Calculated properties

Within r2SCAN, Ca2AgAu3Ga4 [P-4m2] is found to have a ρ × λ (worst axis) of 34.1 ×10⁻¹⁶ Ω m².
Within r2SCAN, orthorhombic Ag$_{4}$Zn [No. 71] is found to have a ρ × λ (worst axis) of 9.68 ×10⁻¹⁶ Ω m².
monoclinic Zr$_{3}$Pd$_{4}$As$_{4}$ [No. 6] was studied in r2SCAN, where its ρ × λ (worst axis) equals 214 ×10⁻¹⁶ Ω m².
Within r2SCAN, hexagonal NiCuSi [No. 194] is found to have a ρ × λ (worst axis) of 14.1 ×10⁻¹⁶ Ω m².
Within r2SCAN, tetragonal Ba$_{2}$CaMg [No. 99] is found to have a ρ × λ (worst axis) of 78.2 ×10⁻¹⁶ Ω m² and a spin polarization of the current of 19 %.
rhombohedral PbRe$_{2}$O$_{6}$ [No. 166] was studied in r2SCAN, where its ρ × λ (worst axis) equals 143 ×10⁻¹⁶ Ω m².
tetragonal Ho$_{2}$FeGa$_{8}$ [No. 123] was studied in r2SCAN, where its ρ × λ (worst axis) equals 23.2 ×10⁻¹⁶ Ω m².
La6Zn5Ga [Cmmm] was studied in r2SCAN, where its ρ × λ (worst axis) equals 16.9 ×10⁻¹⁶ Ω m².
Within r2SCAN, rhombohedral Hf$_{3}$MoC$_{4}$ [No. 166] is found to have a ρ × λ (worst axis) of 32.3 ×10⁻¹⁶ Ω m².
Within r2SCAN, tetragonal Hf$_{3}$Si [No. 139] is found to have a ρ × λ (worst axis) of 19.1 ×10⁻¹⁶ Ω m².
monoclinic Ca$_{3}$Mg$_{4}$Cu$_{2}$ [No. 12] was studied in r2SCAN, where its ρ × λ (worst axis) equals 18.6 ×10⁻¹⁶ Ω m².
Within r2SCAN, monoclinic Pt$_{7}$Ag$_{4}$ [No. 8] is found to have a ρ × λ (worst axis) of 22.8 ×10⁻¹⁶ Ω m².